- ordered MgTe₀.₂₅Se₀.₇₅ (R3m), (11-20)-oriented surface: r²SCAN+rVV10 surface energy 0.55 J/m2
- Cu₂CdSiO₄ (I-4), (130)-oriented surface: r²SCAN (remark: perhaps lowered by a distortion) surface energy 0.29 J/m2
- MgPd₆Sn (P4/mmm), (101)-oriented surface: r²SCAN surface energy 1.45 J/m2
- monoclinic LaTaO4 (P21/c), (012) surface: r²SCAN surface energy 0.93 J/m2
- Hf₁₅TcO₃₂ (Cm), (001)-oriented surface: r²SCAN surface energy 1.21 J/m2
- α-AgGaO₂ (R-3m), (01-12)-oriented surface: r²SCAN+rVV10 surface energy 1.04 J/m2
- Ba₂Pd₅Sn₃ (Ibam), (021)-oriented surface: r²SCAN (remark: perhaps lowered by a distortion) surface energy 0.80 J/m2
- Gd3Ni2Ga9 (Immm), (010) surface: r²SCAN surface energy 1.23 J/m2
- AgZn2GaS4 (I-4), (101) surface: r²SCAN surface energy 0.66 J/m2
- Cd2GaBi5 (Cm), (10-1) surface: r²SCAN+rVV10 (remark: perhaps lowered by a distortion) surface energy 0.49 J/m2
- MgPa₃O₈ (Pm-3m), (221)-oriented surface: r²SCAN surface energy 1.07 J/m2
- BaCu₆As₂ (P4/mmm), (001)-oriented surface: r²SCAN surface energy 0.64 J/m2
- LiZrCu4 (F-43m), (210) surface: r²SCAN surface energy 1.72 J/m2
- zircon-type PrVO₄, (310)-oriented surface: r²SCAN surface energy 0.74 J/m2
- SrLaInO₄ (Pca2₁), (010)-oriented surface: r²SCAN surface energy 0.89 J/m2
- B1 ZnSe, (331)-oriented surface: r²SCAN surface energy 0.13 J/m2; vs experiment: ZnSe (F-43m): surface energy 0.6 J/m² ((110) face, fracture energy, fracture experiments)